* Ag₅PTe₂S₄ (No. 38): HSE06 + SOC undoped conductivity σ along lattice vector a divided by scattering time τ at 300 K 0.016 ×10¹⁸ per Ω m s, undoped conductivity σ along lattice vector a divided by scattering time τ at 600 K 0.16 ×10¹⁸ per Ω m s, undoped conductivity σ along lattice vector a divided by scattering time τ at 900 K 0.48 ×10¹⁸ per Ω m s, intrinsic b-axis conductivity per unit relaxation time (σb/τ) at T = 300 K 0.11 ×10¹⁸ per Ω m s, intrinsic b-axis conductivity per unit relaxation time (σb/τ) at T = 600 K 1.1 ×10¹⁸ per Ω m s, intrinsic b-axis conductivity per unit relaxation time (σb/τ) at T = 900 K 2.5 ×10¹⁸ per Ω m s
* arsenopyrite-type FeAsSe: r²SCAN + SOC (remark: The undoped crystal's own electrons and holes change the coefficient by 10 μV/K or more up to 10¹⁹ per cm³ at 600 K and up to 10²⁰ at 900 K, and the second set's often at heavier doping and lower temperature too. Those values, of which some even have their sign reversed, hang on the gap, and on giving electrons and holes the same relaxation time. r2SCAN usually makes a gap too narrow) largest principal value of the undoped σ/τ tensor at 300 K 8.5e-05 ×10¹⁸ per Ω m s, largest principal value of the undoped σ/τ tensor at 600 K 0.050 ×10¹⁸ per Ω m s, largest principal value of the undoped σ/τ tensor at 900 K 0.55 ×10¹⁸ per Ω m s, intrinsic conductivity per relaxation time σ/τ at 300 K along the second most conductive axis 6e-05 ×10¹⁸ per Ω m s, intrinsic conductivity per relaxation time σ/τ at 600 K along the second most conductive axis 0.043 ×10¹⁸ per Ω m s, intrinsic conductivity per relaxation time σ/τ at 900 K along the second most conductive axis 0.49 ×10¹⁸ per Ω m s
* Zr₂Ni₂AlSb (No. 122): HSE06 + SOC intrinsic electrical conductivity divided by the relaxation time at 600 K 0.015 ×10¹⁸ per Ω m s, intrinsic electrical conductivity divided by the relaxation time at 900 K 0.29 ×10¹⁸ per Ω m s
* SrS3 (P-421m): r²SCAN + SOC intrinsic electrical conductivity divided by the relaxation time at 900 K 0.00014 ×10¹⁸ per Ω m s
* WSe2 (P-6m2): HSE06 + SOC intrinsic electrical conductivity divided by the relaxation time at 900 K 0.0015 ×10¹⁸ per Ω m s
* anti-La2O3-type Mg₃Sb₂: r²SCAN + SOC (remark: The undoped crystal's own electrons and holes change the coefficient by 10 μV/K or more up to 10¹⁸ per cm³ at 600 K and up to 10¹⁹ at 900 K, and the second set's often at heavier doping and lower temperature too. Those values, of which some even have their sign reversed, hang on the gap, and on giving electrons and holes the same relaxation time. r2SCAN usually makes a gap too narrow. HSE06 gives these bands a gap of 0.48 eV) undoped conductivity σ along lattice vector a divided by scattering time τ at 300 K 0.00015 ×10¹⁸ per Ω m s, undoped conductivity σ along lattice vector a divided by scattering time τ at 600 K 0.052 ×10¹⁸ per Ω m s, undoped conductivity σ along lattice vector a divided by scattering time τ at 900 K 0.49 ×10¹⁸ per Ω m s, ratio of c-axis electrical conductivity to relaxation time at 300 K without doping 0.00041 ×10¹⁸ per Ω m s, ratio of c-axis electrical conductivity to relaxation time at 600 K without doping 0.11 ×10¹⁸ per Ω m s, ratio of c-axis electrical conductivity to relaxation time at 900 K without doping 0.88 ×10¹⁸ per Ω m s
* BiTeSe (C2/m): r²SCAN + SOC (remark: The undoped crystal's own electrons and holes change the coefficient by 10 μV/K or more up to 10¹⁹ per cm³ at 300 K, up to 10²⁰ at 600 K and up to 10²⁰ at 900 K, and the second set's often at heavier doping and lower temperature too. Those values, of which some even have their sign reversed, hang on the gap, and on giving electrons and holes the same relaxation time. r2SCAN usually makes a gap too narrow. HSE06 gives these bands a gap of 0.04 eV) relaxation-time-normalized conductivity at 300 K (undoped, third-highest principal value) 0.23 ×10¹⁸ per Ω m s, relaxation-time-normalized conductivity at 600 K (undoped, third-highest principal value) 1.7 ×10¹⁸ per Ω m s, relaxation-time-normalized conductivity at 900 K (undoped, third-highest principal value) 4.6 ×10¹⁸ per Ω m s
* Ca₃AsP (No. 14): HSE06 + SOC largest principal value of the undoped σ/τ tensor at 900 K 0.00069 ×10¹⁸ per Ω m s, intrinsic conductivity per relaxation time σ/τ at 900 K along the second most conductive axis 0.00058 ×10¹⁸ per Ω m s, relaxation-time-normalized conductivity at 900 K (undoped, third-highest principal value) 0.00047 ×10¹⁸ per Ω m s